DFT results

Within PBE+U, orthorhombic CsK<sub>2</sub>CrO<sub>3</sub> (space group Cmcm) is found to have a largest atomic spin magnetic moment of 2.820 μB.